Calculated properties

Ta2Nb3MoC6 (space group P3m1) (-3% biaxial strain in the (11-20) plane) was studied in DFT-r2SCAN, where its electronic density of states near the Fermi level (within about 0.4 eV) equals 0.344 states/eV per atom.
Within DFT-PBEsol, In2Ga3AsN6 (space group P3m1) is found to have an electronic density of states near the Fermi level (within about 0.4 eV) of 0.075 states/eV per atom.
Within DFT-PBEsol, TaZr₂HfO₈ (space group P-4m2, No. 115) ((100) plane strained biaxially by -3%) (remark: doubtful) is found to have an electronic density of states near the Fermi level (within about 0.4 eV) of 0.292 states/eV per atom.
Ag4Cu5Sn2Sb (space group Cm) (-4.5% biaxial strain in the (001) plane, other dimensions held) was studied in DFT-PBEsol, where its electronic density of states near the Fermi level (within about 0.4 eV) equals 0.264 states/eV per atom, its strain energy E_s equals 58.77 meV per atom and its mean in-plane stress (negative in compression) equals -14.62 GPa.
NbWMo2S8 (space group P3m1) (+1.5% uniaxial strain along [1-100]) was studied in PBE+D3(BJ) (remark: doubtful), where its electronic density of states near the Fermi level (within about 0.4 eV) equals 0.187 states/eV per atom.
NbZrHfN₃ (space group P-3m1, No. 164) was studied in DFT-PBE, where its electronic density of states near the Fermi level (within about 0.4 eV) equals 0.395 states/eV per atom.
Within DFT-PBE, PbSiGe₂ (space group P3m1, No. 156) ((0001) plane strained biaxially by -0.8%) is found to have an electronic density of states near the Fermi level (within about 0.4 eV) of 0.190 states/eV per atom, a strain energy E_s of 1.111 meV per atom and a mean in-plane stress (negative in compression) of -0.776 GPa.
Mo₂TiSiC₄ (space group P3m1, No. 156) (P3m1 ordering, 20% unlike pairs) was studied in MS2, where its electronic density of states near the Fermi level (within about 0.4 eV) equals 0.265 states/eV per atom.
Within DFT-r2SCAN, Pb3Si5C4 (space group P3m1) (at 12 GPa) is found to have an electronic density of states near the Fermi level (within about 0.4 eV) of 0.177 states/eV per atom.
Within DFT (LDA), VTiO₄ (space group Pnc2, No. 30) is found to have an electronic density of states near the Fermi level (within about 0.4 eV) of 0.437 states/eV per atom, a spin polarisation in the vicinity of the Fermi level of 88.55 % and a maximum site-projected spin moment of 0.919 μ_B.
Within PBE+D3(BJ), In₃B₅N₈ (space group P3m1, No. 156) is found to have an electronic density of states near the Fermi level (within about 0.4 eV) of 0.259 states/eV per atom.
AlPtMo₆ (space group P-4m2, No. 115) (uniaxially strained by +3% along [100]) was studied in LAK, where its electronic density of states near the Fermi level (within about 0.4 eV) equals 0.704 states/eV per atom.